We ran PBEsol on HSE06 geometries on the germanium-zirconium pair (Ge_{Al}–Zr_{Al}) in wurtzite AlN (space group P6₃mc) (charge +1, spin 1/2, about Cs symmetry, nucleus: N with 1 Ge at 1.85 Å, 2 Al at 1.91 Å and 1 Zr at 2.24 Å, 2.24 Å from the atom with the most spin) (remark: this charge is never the stable one; rough, as it's sensitive to the k-mesh) and found that its isotropic hyperfine parameter A_iso of ¹⁴N is 5.37 MHz and its ¹⁴N anisotropic hyperfine constant b (A∥ = a + 2b) is 0.50 MHz.

When the carbon-nitrogen pair (C_{Si}–N_{C}) in zincblende SiC (3C polytype, charge +1, C3v symmetry, atom: the defect's N, with 3 Si as neighbours) is calculated with r²SCAN, the on-site IFC along the stiffest principal axis (rest of the lattice fixed) is 27.3 eV/Å², the on-site force constant along the intermediate principal axis (all other atoms fixed) is 27.1 eV/Å² and the smallest eigenvalue of the on-site force-constant matrix with all other atoms held fixed is 11.7 eV/Å².

We ran RPBE//rev-vdW-DF2 on the reaction Ru(CH2CHCHCH2)(CO)3(g) + 3/8 (CH3)3CNH2(g) → Ru(s) + 11/8 CH2CHCHCH2(g) + 3/8 CH3CCH(g) + 3/2 CO2(g) + 3/8 HCN(g) (remark: this method missed its lab check, putting depositions too far uphill) and found that its ΔE_elec of reaction is 1.03 eV, its free energy of reaction, ΔG_r, at 200 °C and a partial pressure of 1 bar for each gas is -0.63 eV, its free energy of reaction, ΔG_r, at 300 °C and a partial pressure of 1 bar for each gas is -0.95 eV and its free energy of reaction, ΔG_r, at 400 °C and a partial pressure of 1 bar for each gas is -1.27 eV.

When PH₃ on clean ZrN(100) (coverage 0.73 per nm², intact) is calculated with rev-vdW-DF2 (remark: the program warned about an electronic state), the min. d(P–Zr), adsorbate P to surface Zr is 2.79 Å.

When an H atom (neighbours In at 1.98 Å (which has 4 O), In at 2.08 Å (5 O); nearest O at 2.53 and 2.58 Å) at an O vacancy with one H 3.3 Å away (charge -1; as H on metal; the missing O was bonded to 3 In and 1 Zn; the metals nearest to the vacant site are In at 1.7 Å, In at 2.1 Å, In at 2.5 Å, In at 2.7 Å and Zn at 3.7 Å) in amorphous In-Ga-Zn oxide (In:Ga:Zn = 3:1:2) is calculated with HSE06 on r²SCAN geometries (remark: such values missed their lab check, which had only other elements; a learned potential made the glass; it may ionize in a larger cell; metals trap two of the electrons, and in HSE06 such forms are almost never as stable as charge +1), the nuclear quadrupole coupling constant C_Q of ²H is 0.038 MHz and the quadrupole asymmetry parameter η is 0.11.

We ran binary-encounter-Bethe (BEB) theory on G0W0 levels//ωB97X-D3(BJ) on gaseous SbH2Cl (name: chlorodihydridoantimony) (remark: not checked against measurements) and found that its E(σ_max) for electron-impact ionization is 59 eV.

When (Ca, Zr)-codoped Al₀.₇₅Sc₀.₂₅N in the rocksalt structure (8.33% and 8.33% of cation sites, respectively) (stress-free, one quasi-random Al28Sc12Zr4Ca4N48 cell) is calculated with GGA-PBEsol (remark: not checked against measurements), the a-axis lattice constant is 4.299 Å.

When an intermediate of the gas-phase protolysis Pt(CH3O)F5 + CH3OH → Pt(CH3O)2F4 + HF (triplet, whose only reacting bonds are the old Pt-F and the new H-F) is calculated with ωB97X-D3(BJ) (remark: a species has a lower, rearranged form), the entropy relative to the separated reactants at 298 K and 1 bar is -137.3 J/(mol K).